DFT results

Formula, Symmetry, System, Theory, Minimum P–Zn interatomic distance in charge state +1 [angstrom], Displacement of P from the lattice site in charge state +1 [angstrom], Minimum P–Zn interatomic distance in charge state 0 [angstrom], Displacement of P from the lattice site in charge state 0 [angstrom]
cubic ordered Mg0.125Zn0.875Se, F-43m, "P on the Se site (P_Se), ordered alloy, 16e site, 3 Zn + 1 Mg neighbours at a mean 2.47 Å", HSE, 2.34, 0.83, 2.33, 0.16